Computed values

A copper atom occupying a gallium lattice site in wurtzite GaN (space group #186) (neutral, 2 unpaired electrons) was studied in r²SCAN (remark: rough, as its electronic state depends on the k-points), where its on-site spring constant k$_{min}$ of copper in the most compliant direction equals 9.1 eV/Å², its intermediate principal value of the onsite force-constant tensor Φ$_{ii}$ of the copper atom equals 10.2 eV/Å² and its on-site force constant of Cu along the stiffest direction equals 12.6 eV/Å².